Calculated properties

| Crystal | Space group | Case | observed | Method | Remark | Result |
|---|---|---|---|---|---|---|
| Ta<sub>3</sub>MoGa<sub>2</sub>C<sub>2</sub> | P3m1 | - | - | DFT-PBEsol | - | density of states within about 0.2 eV of the Fermi level 0.428 states/eV per atom; shear modulus (Hill average) 116.7 GPa; Young's modulus (Hill average) 294.5 GPa; elastic constant C11 337.9 GPa; elastic constant C12 107.3 GPa; elastic constant C13 163.7 GPa |
| Ti<sub>2</sub>Nb<sub>5</sub> | R-3m | - | - | DFT-r2SCAN | - | lowest optical phonon at the zone centre (negative if imaginary) 57.03 cm⁻¹ |
| GeZr<sub>3</sub>C<sub>3</sub>Sn | Amm2 | - | - | OFR2 | doubtful: it includes the strain energy of another functional's geometry | formation energy 0.2 eV per atom |
| ZnAl<sub>2</sub>O<sub>4</sub> spinel | - | - | refractive index 1.78 (gahnite, at 589 nm) | DFT-r2SCAN | - | mean electronic relative permittivity 3.223; long-wavelength refractive index (mean over directions) 1.795; birefringence (extraordinary less ordinary index) 0.000 |
| zinc blende AlAs | F-43m | (111)-plane biaxial strain: +2% | - | r2SCAN+D4 | - | energy relative to the unstrained cell 9.562 meV/atom; mean in-plane stress, positive in tension 3.281 GPa |
| In<sub>3</sub>GaAlSb<sub>5</sub> | Cm | - | - | DFT-r2SCAN | - | electron effective mass 0.03 electron masses |
| MgSO<sub>4</sub> | I-4 | - | - | DFT-PBEsol | - | lowest optical phonon at the zone centre (negative if imaginary) 81.28 cm⁻¹ |
| BaMg<sub>2</sub>Ge<sub>2</sub> | Fmmm | - | - | HISS | - | density of states within about 0.4 eV of the Fermi level 0.156 states/eV per atom |
| Ca2Mg4SSe5 | P-1 | - | - | DFT-r2SCAN | - | static dielectric constant 21 |
| RbBaAs | P4/nmm | - | - | PET-OMat-S+D3(BJ) (machine-learned potential) | - | shear modulus (Hill average) 7.15 GPa; Young's modulus (Hill average) 18.93 GPa; elastic constant C11 26.98 GPa; elastic constant C12 18.76 GPa; elastic constant C13 8.85 GPa; elastic constant C33 33.78 GPa |
| ordered Sr₀.₅Ca₀.₅YAu₂Zn₂ | C2/m, #12 | (001) plane strained biaxially by +2.4%, remaining dimensions unchanged | - | DFT-r2SCAN | doubtful: the average over energy may be far from the value at the Fermi level itself, and can even change the other way | density of states within about 0.4 eV of the Fermi level 0.594 states/eV per atom |
| normal spinel MgAl<sub>2</sub>O<sub>4</sub> | - | - | - | DSH | - | computed band gap 9.0 eV |
| Cd<sub>2</sub>HgZnTe<sub>4</sub> | Pmm2 | - | - | DFT (LDA) | - | hole mass (harmonic mean over directions) 0.092 m_e; shear modulus (Hill average) 17.18 GPa; Young's modulus (Hill average) 46.01 GPa; Poisson's ratio (Hill average) 0.339; longitudinal speed of sound in a polycrystal 3.293 km/s |
| Y<sub>3</sub>AlN | Pm-3m | (111)-plane biaxial strain: -1.6% | - | DFT-r2SCAN | - | density of states within about 0.2 eV of the Fermi level 0.387 states/eV per atom; Drude plasma energy (mean over directions) 3.274 eV; Drude plasma energy (in the basal plane) 3.282 eV; Drude plasma energy (along c) 3.259 eV; resistivity times mean free path, ρλ (mean over directions) 21.98 10⁻¹⁶ Ω m²; resistivity times mean free path, ρλ (in the basal plane) 21.97 10⁻¹⁶ Ω m² |
| Sn<sub>5</sub>GeAs<sub>6</sub> | Cm | - | - | optB86b-vdW | doubtful: it includes the strain energy of another functional's geometry | formation energy 0.0 eV per atom |
| HfTiSe<sub>2</sub>Te<sub>2</sub> | P-3m1 | +1% uniaxial strain parallel to [11-20] | - | BEEF-vdW | - | density of states within about 0.2 eV of the Fermi level 0.485 states/eV per atom; energy relative to the unstrained cell 0.474 meV/atom; uniaxial stress, positive in tension 0.718 GPa |
| hexagonal GaN | - | (10-10)-plane biaxial strain: +3% | unstrained GaN (hexagonal, P63mc): band gap 3.44 eV (298 K) | PBE0 | - | computed band gap 3.4 eV |
| BiSCl | P3m1 | same cell size and shape as BiSBr | unstrained BiSCl (SbSI type, Pnma): band gap 1.89 eV | RS-DDH+SOC | - | computed smallest direct gap 2.074 eV |
| ordered PdIn<sub>0.5</sub>Al<sub>0.5</sub> | P4/mmm | - | - | DFT-HSE06 | - | elastic Debye temperature 303.8 K |
| K2Li4BiSb | Pmm2 | -0.75% uniaxial strain along [001] | - | MACE-MPA-0 (machine-learned potential) | - | energy relative to the unstrained cell 0.068 meV/atom; uniaxial stress, positive in tension -0.101 GPa |
| Hf<sub>3</sub>TaS<sub>6</sub>TeSe | Cm | - | - | MN12-SX | - | computed band gap 0.0 eV |
| Ta<sub>5</sub>WLi<sub>4</sub> | Cmmm | - | - | DFT-r2SCAN | - | formation energy 0.4 eV per atom |
| Mg3HfTi2N6 | C2/m | - | - | DFT-HSE06 | - | lowest optical phonon at the zone centre (negative if imaginary) 42.53 cm⁻¹ |
| LaY2Ga | P4/mmm | - | - | rev-vdW-DF2 | - | density of states within about 0.2 eV of the Fermi level 0.943 states/eV per atom; mean Fermi velocity 3.242 10⁵ m/s |